HSE predicts that a cadmium atom occupying an indium lattice site (site 1 of 5) in In9Cu11 (space group P2/m) (1 in 18) has a near-Fermi-level density of states (DOS, window half-width ≈ 0.4 eV) of 0.221 states/eV per atom. revTPSS gives Ge2SbPTe6 (space group Pm) a near-Fermi-level density of states (DOS, window half-width ≈ 0.4 eV) of 0.466 states/eV per atom.